DFT results

Q: What does r2SCAN give for Zn5Ag4Sc in P4/mmm?
A: The formation energy per atom is -0.10 eV/atom.